{"formula": "breaking of the Ti-O bond in a cluster model of TiO2, Ti(OH)3-OTi(OH)3, by HF with H3O⁺ participation in the aqueous phase", "case": "3 further explicit waters, etchant at 1 mol/L, its parts already together, an alternative to the lowest path found, a path on which the metal first binds the new group", "xc": "LC-ωPBE-D3(BJ)/SMD//B3LYP-D4", "remark": "this method missed its lab check; the metal has fewer neighbors than in many solids, so may react far more easily than its film; the metal may hold too few waters; ωB97M-V's barriers on metals are below measured ones; forms with a further bridge, which can be much lower, were left out", "free energy of activation ΔG_act (25 °C, max. rise from reactants or any prior minimum) [kJ mol⁻¹]": 51.8}
{"formula": "the aqueous cleavage of the Ge-Si bond of GeH(SiH3)F-SiH3 (a cluster model of SiGe) by OH⁻", "case": "3 further explicit waters, etchant at 1 mol/L, associative path", "xc": "ωB97M-V/C-PCM//B3LYP-D4", "remark": "this method missed its lab check; ωB97M-V's barriers for Ge and SiGe are far above those from measured etch rates", "free energy of activation ΔG_act (25 °C, max. rise from reactants or any prior minimum) [kJ mol⁻¹]": 106.5, "log10(k_Eyring/s⁻¹) per bond at 25 °C with 1 mol/L etchant": -5.9}
{"formula": "the aqueous cleavage of the Si-Si bond of SiH-Si at a corner of a ten-atom cage cut from silicon and capped with H, as on a (111) face (a cluster model of silicon) by OH⁻", "case": "3 further explicit waters, etchant at 1 mol/L, associative path", "xc": "PBE0-D3(BJ)/SMD//B3LYP-D4", "remark": "this method missed its lab check", "free energy of activation ΔG_act (25 °C, max. rise from reactants or any prior minimum) [kJ mol⁻¹]": 60.0, "log10(k_Eyring/s⁻¹) per bond at 25 °C with 1 mol/L etchant": 2.3}
{"formula": "the aqueous cleavage of the Si-O bond of Si(OH)3-OSi(OH)2F (a cluster model of SiO2) by water", "case": "3 further explicit waters, in pure water, associative path", "xc": "PBE0-D3(BJ)/SMD//B3LYP-D4", "remark": "this method missed its lab check", "free energy of activation ΔG_act (25 °C, max. rise from reactants or any prior minimum) [kJ mol⁻¹]": 78.2, "log10 of the per-bond transition state theory rate in s⁻¹ at 25 °C in pure H2O": -0.9}
{"formula": "aqueous reaction between the OH⁻ anion and Si(OH)3-F that breaks the Si–F bond", "case": "4 further explicit waters, etchant at 1 mol/L, an alternative to the lowest path found, associative path", "xc": "ωB97M-V/C-PCM//B3LYP-D4", "remark": "this method missed its lab check", "free energy of activation ΔG_act (25 °C, max. rise from reactants or any prior minimum) [kJ mol⁻¹]": 50.2}
{"formula": "HF-assisted hydrolysis of the Si-Br bond of Si(SiH3)3-Br (cluster model of halogen-etched Si) in water", "case": "3 further explicit waters, etchant at 1 mol/L, associative path", "xc": "ωB97M-V/SMD//B3LYP-D4", "remark": "this method missed its lab check; another of the molecules may react from a side branch more easily; rough, as its top isn't a saddle", "free energy of activation ΔG_act (25 °C, max. rise from reactants or any prior minimum) [kJ mol⁻¹]": 34.0, "log10(k_Eyring/s⁻¹) per bond at 25 °C with 1 mol/L etchant": 6.8, "log10 of the bimolecular Eyring rate constant per bond (L mol⁻¹ s⁻¹, 25 °C, dilute limit)": 6.8}
{"formula": "aqueous H2O2 + HCl oxidation of the Si–H bond of SiH–H on the edge of a Si₁₀ cage (H-capped cluster model of Si(100))", "case": "3 further explicit waters, etchant at 1 mol/L, its parts already together, one-step oxidation", "xc": "PBE0-D3(BJ)/SMD//B3LYP-D4", "remark": "this method missed its lab check", "free energy of activation ΔG_act (25 °C, max. rise from reactants or any prior minimum) [kJ mol⁻¹]": 115.3, "base-10 logarithm of the per-bond Eyring rate in s⁻¹ at 25 °C and a pre-associated etchant concentration of 1 mol L⁻¹": -7.4}
{"formula": "cleavage of the Si-N bond of Si(NHSiH3)2(OH)-NHSiH3, a silicon nitride model cluster, by H₂O with acetic acid assistance in water", "case": "3 further explicit waters, etchant at 1 mol/L, an alternative to the lowest path found, associative path", "xc": "ωB97M-V/SMD//B3LYP-D4", "remark": "this method missed its lab check; ωB97M-V's Si-N barriers are far below those from measured etch rates", "free energy of activation ΔG_act (25 °C, max. rise from reactants or any prior minimum) [kJ mol⁻¹]": 62.1}
{"formula": "aqueous oxidation of the Si-H bond of Si(OSiH3)2(SiH3)-H (a cluster model of silicon's native oxide) by H2SO5", "case": "3 further explicit waters, etchant at 1 mol/L, its parts already together, multistep oxidation", "xc": "ωB97M-V/C-PCM//B3LYP-D4", "remark": "this method missed its lab check", "free energy of activation ΔG_act (25 °C, max. rise from reactants or any prior minimum) [kJ mol⁻¹]": 129.6, "base-10 logarithm of the per-bond Eyring rate in s⁻¹ at 25 °C and a pre-associated etchant concentration of 1 mol L⁻¹": -9.9}
{"formula": "aqueous-phase oxidation of SiH3-SnH3 (a model cluster for SiGeSn) with H2O2 at the Si-Sn bond", "case": "3 further explicit waters, etchant at 1 mol/L, an alternative to the lowest path found, one-step oxidation", "xc": "LC-ωPBE-D3(BJ)/SMD//B3LYP-D4", "remark": "this method missed its lab check", "free energy of activation ΔG_act (25 °C, max. rise from reactants or any prior minimum) [kJ mol⁻¹]": 127.0}
{"formula": "neutral aqueous hydrolysis of the Si–O linkage in a Si(NH2)2(OH)-OSiH3 cluster representing silicon oxynitride", "case": "3 further explicit waters, in pure water, a second alternative to the lowest path found, associative path", "xc": "ωB97M-V/SMD//B3LYP-D4", "remark": "this method missed its lab check", "free energy of activation ΔG_act (25 °C, max. rise from reactants or any prior minimum) [kJ mol⁻¹]": 66.9}
{"formula": "aqueous oxidation of the Si-H bond of Si-H at a corner of a ten-atom cage cut from silicon and capped with H, as on a (111) face (a cluster model of silicon) by ClO⁻", "case": "3 further explicit waters, etchant at 1 mol/L, an alternative to the lowest path found, one-step oxidation", "xc": "ωB97M-V/C-PCM//B3LYP-D4", "remark": "this method missed its lab check; only the oxidant's O transfer was searched, and its Cl transfer may be much faster", "free energy of activation ΔG_act (25 °C, max. rise from reactants or any prior minimum) [kJ mol⁻¹]": 95.9}
{"formula": "TiF3-NHTi(OH)3 + H3PO4 reaction in water (Ti–N cleavage, cluster model of an oxidized Ti nitride surface)", "case": "3 further explicit waters, etchant at 1 mol/L, a path on which the metal first binds the new group", "xc": "PBE0-D3(BJ)/SMD//B3LYP-D4", "remark": "this method missed its lab check; rough, as its top isn't a saddle; the metal has fewer neighbors than in many solids, so may react far more easily than its film; the metal may hold too few waters; ωB97M-V's barriers on metals are below measured ones; forms with a further bridge, which can be much lower, were left out", "free energy of activation ΔG_act (25 °C, max. rise from reactants or any prior minimum) [kJ mol⁻¹]": 37.7, "log10(k_Eyring/s⁻¹) per bond at 25 °C with 1 mol/L etchant": 6.2}
{"formula": "the aqueous cleavage of the Si-Si bond of Si(OSiH3)(SiH3)2-SiH3 (a cluster model of silicon under its native oxide) by HF2⁻", "case": "3 further explicit waters, etchant at 1 mol/L, associative path", "xc": "LC-ωPBE-D3(BJ)/SMD//B3LYP-D4", "remark": "this method missed its lab check", "free energy of activation ΔG_act (25 °C, max. rise from reactants or any prior minimum) [kJ mol⁻¹]": 97.7, "log10(k_Eyring/s⁻¹) per bond at 25 °C with 1 mol/L etchant": -4.3}
{"formula": "attack of OH⁻ on SiF3-OGa(OH)2(H2O) (a cluster representing gallium silicate) that breaks the Si–O bond in water", "case": "3 further explicit waters, etchant at 1 mol/L, an alternative to the lowest path found, associative path", "xc": "ωB97M-V/SMD//B3LYP-D4", "remark": "this method missed its lab check; the metal has fewer neighbors than in many solids, so may react far more easily than its film; the metal may hold too few waters; forms with a further bridge, which can be much lower, were left out", "free energy of activation ΔG_act (25 °C, max. rise from reactants or any prior minimum) [kJ mol⁻¹]": 33.1}
{"formula": "aqueous cleavage of the Si-O bond of Si(CH3)(OH)2-OH (a cluster model of a low-k organosilicate) by OH⁻", "case": "3 further explicit waters, etchant at 1 mol/L, associative path", "xc": "ωB97M-V/SMD//B3LYP-D4", "remark": "this method missed its lab check", "free energy of activation ΔG_act (25 °C, max. rise from reactants or any prior minimum) [kJ mol⁻¹]": 48.5, "log10(k_Eyring/s⁻¹) per bond at 25 °C with 1 mol/L etchant": 4.3, "log10 of the bimolecular Eyring rate constant per bond (L mol⁻¹ s⁻¹, 25 °C, dilute limit)": 4.3}
{"formula": "cleavage of the Si(OH)2-Si back bond (the Si-Si bond) by aqueous HF2⁻ and NH4⁺ on an edge of a ten-atom Si cluster capped with H, representing a Si(100) face", "case": "3 further explicit waters, etchant at 1 mol/L, its parts already together, associative path", "xc": "r²SCAN-D4/SMD//B3LYP-D4", "remark": "this method missed its lab check", "free energy of activation ΔG_act (25 °C, max. rise from reactants or any prior minimum) [kJ mol⁻¹]": 48.4, "base-10 logarithm of the per-bond Eyring rate in s⁻¹ at 25 °C and a pre-associated etchant concentration of 1 mol L⁻¹": 4.3}
{"formula": "the aqueous oxidation of the Si-Si bond of Si(SiH3)2F-SiH3 (a cluster model of silicon) by H2O2 with HCl", "case": "3 further explicit waters, etchant at 1 mol/L, its parts already together, one-step oxidation", "xc": "PBE0-D3(BJ)/SMD//B3LYP-D4", "remark": "this method missed its lab check", "free energy of activation ΔG_act (25 °C, max. rise from reactants or any prior minimum) [kJ mol⁻¹]": 98.7, "base-10 logarithm of the per-bond Eyring rate in s⁻¹ at 25 °C and a pre-associated etchant concentration of 1 mol L⁻¹": -4.5}
{"formula": "Si–O scission (cluster: Si(CH3)(OH)2-OSiH3, model for: low-k SiCOH, etchant: aq. F⁻)", "case": "no further explicit waters, etchant at 1 mol/L, associative path", "xc": "DLPNO-CCSD(T)/CBS//B3LYP-D4 plus ωB97M-V/SMD solvation", "remark": "this method missed its lab check; with so few waters the barrier may be far off", "free energy of activation ΔG_act (25 °C, max. rise from reactants or any prior minimum) [kJ mol⁻¹]": 31.3, "log10(k_Eyring/s⁻¹) per bond at 25 °C with 1 mol/L etchant": 7.3}